rev-vdW-DF2 gives atomic H adsorbed on δ-Ni₂Si(100) (indexed with b < a < c, Ni termination) pre-dosed to 15.3 Si per nm² (lateral cell area: 1.05 nm²) a q_Bader(ads) of -0.62 e, a change in surface work function after adsorption of 0.07 eV and an ω_max of the adsorbate (harmonic) of 2004 cm^-1.
r2SCAN+rVV10 predicts that MeNH2 adsorbed on bare monoclinic HfO2(-111) (non-dissociative adsorption, θ = 0.76 nm⁻²) has a total Bader charge summed over the adsorbate atoms, net of nuclear charge of 0.07 e and an E_vac(after adsorption) − E_vac(before adsorption) of -0.60 eV.
rev-vdW-DF2 gives Ni(acac)2 adsorbed on Al/Ni-terminated NiAl(110) precovered with 11.0 H per nm² (1.64 nm² cell, acac: acetylacetonate) a q_Bader(ads) of -0.80 e, a change in surface work function after adsorption of -0.93 eV and an ω_max of the adsorbate (harmonic) of 3105 cm^-1.
r2SCAN+rVV10 predicts that C₂H₄ adsorption on clean P4_2/mnm TiO₂(110) (non-dissociative adsorption, θ = 0.87 nm⁻²) has a total Bader charge summed over the adsorbate atoms, net of nuclear charge of 0.06 e and an E_vac(after adsorption) − E_vac(before adsorption) of -0.31 eV.
r2SCAN+rVV10 predicts that the methanol/Re(0001) adsorption system with a clean substrate surface (non-dissociative adsorption, θ = 0.95 nm⁻²) has a total Bader charge summed over the adsorbate atoms, net of nuclear charge of 0.01 e and a Φ(with adsorbate) − Φ(without adsorbate) of -0.78 eV.
rev-vdW-DF2 predicts that N2H4 adsorbed on Rh(111) precovered with 1.9 (Cp) per nm² (1.57 nm² cell) has a q_Bader(ads) of 0.16 e, a change in surface work function after adsorption of -0.13 eV and an ω_max of the adsorbate (harmonic) of 3383 cm^-1.
rev-vdW-DF2 predicts that CHCCHCHCCH₂C/Ir(100) has a q_Bader(ads) of -0.79 e, a work function change upon adsorption at one adsorbate per 1.19 nm² of -0.95 eV and an ω_max of the adsorbate (harmonic) of 3022 cm^-1.
rev-vdW-DF2 predicts that CH2CH2I adsorbed on Ru(0001) precovered with 2.9 PF3 per nm² (1.02 nm² cell) (remark: an adsorbed state may be short-lived) has a q_Bader(ads) of -0.04 e, a change in surface work function after adsorption of -0.67 eV and an ω_max of the adsorbate (harmonic) of 3084 cm^-1.
rev-vdW-DF2 gives CH₃* on Si-terminated NbSi₂(101̄2) precovered with 15.6 Si*/nm² (lateral cell area: 1.53 nm²) (remark: the surface itself rearranges; the layer rearranges into a lower form than its reference; an adsorbed state may be short-lived; the layer has a lower arrangement that the search missed; the layer is metastable) a q_Bader(ads) of -0.63 e, a change in surface work function after adsorption of -0.20 eV and an ω_max of the adsorbate (harmonic) of 3020 cm^-1.
rev-vdW-DF2 predicts that adsorbed CH₃ on RhAl(110) (mixed Al/Rh termination, P precoverage 5.9 nm⁻²) (lateral cell area: 1.01 nm²) has a q_Bader(ads) of -0.35 e, a change in surface work function after adsorption of -0.52 eV and an ω_max of the adsorbate (harmonic) of 3038 cm^-1.
rev-vdW-DF2 gives atomic H on CoSi₂(111), Si termination, precovered by 10.8 H per nm² (lateral cell area: 1.12 nm²) a q_Bader(ads) of -0.62 e, a change in surface work function after adsorption of 0.09 eV and an ω_max of the adsorbate (harmonic) of 2017 cm^-1.
rev-vdW-DF2 predicts that CH₂ adsorbed on Mo(110) with a precoverage of 2.9 (CH₃)₃CN nm⁻² (lateral cell area: 1.75 nm²) has a q_Bader(ads) of -0.81 e, a change in surface work function after adsorption of -0.03 eV and an ω_max of the adsorbate (harmonic) of 2922 cm^-1.
rev-vdW-DF2 predicts that atomic H on PtSi(011), Si termination, axis convention b < a < c, precovered by 5.7 F per nm² (lateral cell area: 1.58 nm²) (remark: the surface itself rearranges; the layer rearranges into a lower form than its reference; an adsorbed state may be short-lived) has a q_Bader(ads) of -0.04 e, a change in surface work function after adsorption of -0.01 eV and an ω_max of the adsorbate (harmonic) of 1982 cm^-1.
r2SCAN+rVV10 gives RuCp2 adsorbed on amorphous Ta2O5 with 4.7 OH per nm² (non-dissociative adsorption, θ = 0.79 nm⁻²) (remark: one small patch, and a learned potential made the glass; the surface is metastable, as it has a lower form) a total Bader charge summed over the adsorbate atoms, net of nuclear charge of 0.07 e and an E_vac(after adsorption) − E_vac(before adsorption) of -0.21 eV.
rev-vdW-DF2 predicts that CH₃ adsorbed on Si-terminated IrSi(011) (axes b < a < c) with 8.9 Cl per nm² adsorbed beforehand (lateral cell area: 1.57 nm²) has a q_Bader(ads) of -0.58 e, a change in surface work function after adsorption of -0.13 eV and an ω_max of the adsorbate (harmonic) of 3063 cm^-1.
rev-vdW-DF2 predicts that Ta(CH3O)4(NH3) adsorbed on N-terminated ε-TaN(10-11) has a q_Bader(ads) of -0.28 e, a work function change upon adsorption at one adsorbate per 1.96 nm² of -0.86 eV and an ω_max of the adsorbate (harmonic) of 3423 cm^-1.
rev-vdW-DF2 gives SiH2I2 adsorbed on Ni/Si-terminated NiSi(111) precovered with 2.6 PF3 per nm² (1.16 nm² cell) (remark: it may split as it lands) a q_Bader(ads) of 0.12 e, a change in surface work function after adsorption of -0.45 eV and an ω_max of the adsorbate (harmonic) of 2214 cm^-1.
rev-vdW-DF2 predicts that HCO adsorbed on the Al/Ru-terminated RuAl(110) surface has a q_Bader(ads) of -0.95 e, a work function change upon adsorption at one adsorbate per 1.01 nm² of 0.00 eV and an ω_max of the adsorbate (harmonic) of 2921 cm^-1.